the Fe-Cu-Ga compound FeCuGa2 [P4/mmm] ([001] axis strained uniaxially by -2.4%) was studied in PBEsol, where its unit-cell edge length a equals 3.977 angstrom, its lattice parameter c equals 3.133 angstrom, its density equals 8.675 g/cm³, its ⟨d_NN⟩ equals 2.531 angstrom, its min. Fe–1NN distance equals 2.531 angstrom and its longest center-to-vertex distance in the Fe coordination polyhedron equals 2.812 angstrom.